Compound & System & Functional & Remark & NQCC C_Q for ¹⁷O [MHz] & EFG asymmetry parameter η \\
\hline
amorphous InGaZnO4 & O atom (bonded to 2 In and 2 Zn; 3.67 Å from the defect) at interstitial H (charge -1; as H on metal; nearest metals Zn at 1.7 Å, In at 1.8 Å, Zn at 2.8 Å, In at 2.8 Å and Ga at 2.9 Å) & r2SCAN & such values missed their lab check; a learned potential made the glass; usually not the lowest form at this charge & -3.06 & 0.65 \\